Computed values

substitutional Cl on the O site in amorphous Ga-Zn-O (Ga:Zn = 1:5), averaged over sites by HSE06 (relaxed in HSE06) (remark: a learned potential made the glass; not checked against measurements) -> ΔE for filling V_O with ½Cl2 (q = 0 → +1, EF = E_CBM, negative if favorable) -1.76 eV, ΔE for filling V_O with ½Cl2 (q = +2 → +1, EF = E_CBM, negative if favorable) -2.76 eV
Cl on O's site in amorphous In-Ga oxide (In:Ga = 1:2), at an O site originally bonded to Ga at 1.88 Å, Ga at 1.94 Å, Ga at 2.03 Å, Ga at 2.07 Å by r²SCAN (remark: a learned potential made the glass; not checked against measurements; one site in one model; includes a lasting rearrangement of the glass) -> ΔE for filling V_O with ½Cl2 (q = 0 → +1, EF = E_CBM, negative if favorable) -1.04 eV, ΔE for filling V_O with ½Cl2 (q = +2 → +1, EF = E_CBM, negative if favorable) -1.10 eV
Cl on O's site in amorphous In-Ga-Zn oxide (In:Ga:Zn = 1:1:2), at an O site originally bonded to In at 2.04 Å, Zn at 2.07 Å, Zn at 2.10 Å, In at 2.17 Å by HSE (remark: a learned potential made the glass; not checked against measurements; one site in one model; includes a lasting rearrangement of the glass) -> ΔE for filling V_O with ½Cl2 (q = 0 → +1, EF = E_CBM, negative if favorable) -2.22 eV, ΔE for filling V_O with ½Cl2 (q = +2 → +1, EF = E_CBM, negative if favorable) -3.55 eV
substitutional chlorine impurity (Cl_O) in amorphous In-Ga-Zn-O of composition In:Ga:Zn = 2:1:2, parent site O, CN = 4: Ga (1.82 Å), In (2.17, 2.27, 2.31 Å) by HSE06 (relaxed in HSE06) (remark: a learned potential made the glass; not checked against measurements; one site in one model) -> ΔE for filling V_O with ½Cl2 (q = 0 → +1, EF = E_CBM, negative if favorable) -1.43 eV, ΔE for filling V_O with ½Cl2 (q = +2 → +1, EF = E_CBM, negative if favorable) -1.50 eV
substitutional N on the O site in amorphous In-Ga-O (In:Ga = 1:5), averaged over sites by HSE (remark: a learned potential made the glass; not checked against measurements, and a related check on crystals missed; the sites that gave a value needn't be typical) -> ΔE for filling V_O with ½N2 (q = +2 → -1, EF = E_CBM, negative if favorable) -1.36 eV